First-principles data

monoclinic CBr4 (C2/c), at 8 GPa
functional: r2SCAN+D3(BJ)
conduction-band effective mass: 1.46 m_0

LuAP (No. 160), on the lattice of BiAlO3
functional: hybrid DFT (HSE06)
conduction-band effective mass: 0.37 m_0

Ba2Lu2S5 (Ima2)
functional: DFT-PBEsol
conduction-band effective mass: 0.40 m_0

InAl2B2Sb4As (Imm2)
functional: DFT-PBEsol
remark: doubtful: the gap is so narrow that the bands may be inverted
conduction-band effective mass: 0.18 m_0

Cs₂InCrBr₆ (No. 225)
functional: DFT (LDA)
remark: not the ground state
conduction-band effective mass: 0.37 m_0

magnesium orthogermanate (No. 139), at 16 GPa
functional: hybrid DFT (HSE06)
conduction-band effective mass: 0.36 m_0

C₁₄H₁₀N₄O₄ (No. 2), at 1 GPa
functional: r2SCAN+D3(BJ)
conduction-band effective mass: 3.16 m_0

ordered GeS₀.₇₅Te₀.₂₅ (No. 38)
functional: MVS
remark: doubtful: the gap is so narrow that the bands may be inverted
conduction-band effective mass: 0.20 m_0